DFT results

Calculations on an ordered monolayer of the thiol C11H22S (R-SH → RS* + ½ H2, R = undec-10-enyl) on bare Cu(111) surface (surface density 4.55 molecules per nm², 1 in each cell) with r2SCAN+rVV10 on rev-vdW-DF2 geometries (remark: not checked against measurements) yield a bare-substrate work function of 4.94 eV.
With optB88-vdW on rev-vdW-DF2 geometries, we obtain for an ordered monolayer of the amine C4H11N (R-NH2 → RNH2*, R = butyl) on bare W(110) surface (surface density 4.72 molecules per nm², 1 in each cell) (remark: not checked against measurements; noisy by about 0.05 eV) a bare-substrate work function of 5.07 eV.
With optB88-vdW on rev-vdW-DF2 geometries, we obtain for an ordered monolayer of the thiol C7H8S (R-SH → RS* + ½ H2, R = benzyl) on bare Au(111) surface (surface density 3.43 molecules per nm², 1 in each cell) (remark: not checked against measurements; noisy by about 0.05 eV; without the herringbone reconstruction) a bare-substrate work function of 5.47 eV.
Calculations on an ordered monolayer of the thiol C6H6S (R-SH → RS* + ½ H2, R = phenyl) on bare Mo(110) (4.77 molecules per nm², 2 per cell) with optB88-vdW on rev-vdW-DF2 geometries (remark: not checked against measurements; noisy by about 0.05 eV) yield a bare-substrate work function of 4.85 eV.